According to HSE06 on r2SCAN geometries, an O atom (bonded to 2 In and 1 Ga; 3.05 Å from the defect) at interstitial H (charge +1; as a hydroxyl; nearest metals In at 2.5 Å, Ga at 2.6 Å, In at 2.6 Å, Ga at 2.8 Å and In at 2.8 Å) in amorphous In-Ga oxide (In:Ga = 2:1) (remark: such values missed their lab check; a learned potential made the glass) has a quadrupole coupling C_Q of ¹⁷O of 5.05 MHz.